With r2SCAN meta-GGA, we obtain for In₂Si₂O₇ in Fd-3m (T = 300 K) a phonon frequency below which 50% of the heat is carried for a grain size of 100 nm of 140 1/cm and a phonon frequency below which 90% of the heat is carried for a grain size of 100 nm of 553 1/cm. Calculations on BaZnIrO₅ in C2/c with HSE06 hybrid DFT yield an electronic contribution to the dielectric constant of 6.84, a RI of 2.61, a n_max − n_min of 0.347, a R (below Eg) of 0.200 and a high-frequency polarizability α∞ of 17.6 Å³ per formula unit. Calculations on Pb9TiO11 in P4 with r2SCAN meta-GGA yield a powder d_eff of 2.32 pm/V, a maximum SHG coefficient d for parallel pump and harmonic polarizations of 2.93 pm/V and a Miller coefficient of 0.017 pm/V. Calculations on holes in the valence band of ZrTi₂O₆ in Cm with r2SCAN + SOC yield a maximum S²σ/τ at room temperature of 25 ×10¹⁰ W/(m K² s), a maximum S²σ/τ at 600 K of 30 ×10¹⁰ W/(m K² s) and a maximum S²σ/τ at 900 K of 32 ×10¹⁰ W/(m K² s). With r2SCAN meta-GGA, we obtain for Er₃GaS₆ in Cmc2₁ an electronic contribution to the dielectric constant of 6.02, an ε_ion of 6.82, a RI of 2.45, a n_max − n_min of 0.059, a R (below Eg) of 0.177 and a high-frequency polarizability α∞ of 33.2 Å³ per formula unit. With r2SCAN+rVV10, we obtain for BaGa2Te4 in P4/nbm (at 300 K) a lattice thermal conductivity (κl) along [100] of 1.5 W/m·K, a κL,b of 1.5 W/m·K and a phonon thermal conductivity parallel to c of 2.8 W/m·K. Calculations on SrVO(PO₄) in C2/c (T = 300 K) with r2SCAN+U yield a grain-interior phonon thermal conductivity parallel to a at 100 nm grain size of 3.2 W/m·K, an intragranular κ_lat along the b axis (grain size 100 nm) of 2.9 W/m·K and a single-grain lattice thermal conductivity κl (c axis, 100 nm grain) of 3.4 W/m·K. Calculations on Pr2Ta2O7Cl2 in C2/m (at 600 K) with r2SCAN meta-GGA yield a phonon frequency below which 50% of the heat is carried for a grain size of 100 nm of 82 1/cm and a phonon frequency below which 90% of the heat is carried for a grain size of 100 nm of 353 1/cm.